HgSnSTe (No. 12) by DFT (r2SCAN) -> min. optical phonon freq. at Γ (imag. as negative) -42.13 1/cm
NbGaCl6 (No. 148) by DFT (r2SCAN) -> min. optical phonon freq. at Γ (imag. as negative) 13.87 1/cm, one-third of the trace of the high-frequency dielectric tensor 5.106, directionally averaged long-wavelength refractive index 2.260
CdHg2TeSSe (No. 4) by DFT (PBEsol) -> min. optical phonon freq. at Γ (imag. as negative) 22.28 1/cm
Sc2Sn (No. 194) by HISS -> min. optical phonon freq. at Γ (imag. as negative) 86.37 1/cm
C (Fd-3m), +1.2% uniaxial strain along [111] by r2SCAN+D4 -> min. optical phonon freq. at Γ (imag. as negative) 1293 1/cm, one-third of the trace of the high-frequency dielectric tensor 5.793, directionally averaged long-wavelength refractive index 2.407, birefringence (ne − no) 0.034 [experimental value: unstrained C (diamond, Fd-3m): electronic permittivity = 5.5 (table mostly at 300 K), refractive index = 2.4 (optical); unstrained C (graphite, P63/mmc): size of the birefringence = 0.5 (single crystal)]
Cs2CdMgI2Br4 (No. 139) by DFT (PBEsol) -> min. optical phonon freq. at Γ (imag. as negative) -26.16 1/cm
Lu4NbV3Si4 (No. 121) by DFT (PBEsol) -> min. optical phonon freq. at Γ (imag. as negative) 82.81 1/cm
Ag2Ga2STe3 (C2), at 4.5 GPa by DFT (PBEsol) -> min. optical phonon freq. at Γ (imag. as negative) 27.14 1/cm
ZrVSi2O7 (C2) by CHGNet 0.3.0 (machine-learned potential) -> min. optical phonon freq. at Γ (imag. as negative) 105.4 1/cm
CaMnRhP2 (No. 119), +1% strain along the [100] axis, no transverse cell relaxation by DFT (r2SCAN) -> min. optical phonon freq. at Γ (imag. as negative) 167.3 1/cm
defect chalcopyrite CdGa2S4 (I-4) by MACE-MPA-0 (machine-learned potential) -> min. optical phonon freq. at Γ (imag. as negative) 76.94 1/cm
GaSc2In3N6 (No. 156) by PET-OMat-S (machine-learned potential) -> min. optical phonon freq. at Γ (imag. as negative) 58.44 1/cm
RbCdAsBr3Cl3 (No. 1), lattice fixed to that of RbCdSbBr3Cl3 by DFT (r2SCAN) -> min. optical phonon freq. at Γ (imag. as negative) 22.16 1/cm
Cd2MgSeTe2 (No. 8) by DFT (r2SCAN) -> min. optical phonon freq. at Γ (imag. as negative) 39.82 1/cm, Tr(κL)/3 at room temperature 4.561 W/mK, isotopically pure lattice thermal conductivity κ_pure at room temperature, averaged over x, y and z 4.648 W/mK
VIr2Zn (No. 123), +1% equibiaxial strain in (001) by DFT (PBEsol) -> min. optical phonon freq. at Γ (imag. as negative) 88.25 1/cm
CdZn3S3Te (No. 156) by hybrid DFT (HSE06) -> min. optical phonon freq. at Γ (imag. as negative) 40.49 1/cm
CdZn3SeTeS2 (Pmm2) by PET-OMat-S (machine-learned potential) -> min. optical phonon freq. at Γ (imag. as negative) 47.47 1/cm
InGaSe2 (R3m) by PET-OMAD-S (machine-learned potential) -> min. optical phonon freq. at Γ (imag. as negative) 56.64 1/cm
Ti2Pb (No. 63) by DFT (r2SCAN) -> min. optical phonon freq. at Γ (imag. as negative) 70.22 1/cm
Mg2GeO4 (magnesium orthogermanate) (No. 70) by rigid-ion Morse (force field) -> min. optical phonon freq. at Γ (imag. as negative) -169.2 1/cm
MnCo7 (No. 225) by HSE03 -> min. optical phonon freq. at Γ (imag. as negative) 145.9 1/cm
ZnAl2Se4 (zinc aluminum selenide) (No. 111), +0.75% strain applied along the [110] axis by DFT (PBEsol) -> min. optical phonon freq. at Γ (imag. as negative) 77.70 1/cm, one-third of the trace of the high-frequency dielectric tensor 6.650, directionally averaged long-wavelength refractive index 2.579
Hg7Se6Te (No. 160), at a pressure of 1.5 GPa by DFT (r2SCAN) -> min. optical phonon freq. at Γ (imag. as negative) 11.39 1/cm
AgAlSiS4 (I-4), +0.5% biaxial strain in the (001) plane by DFT (PBEsol) -> min. optical phonon freq. at Γ (imag. as negative) 64.46 1/cm, one-third of the trace of the high-frequency dielectric tensor 5.714, directionally averaged long-wavelength refractive index 2.390, birefringence (ne − no) -0.009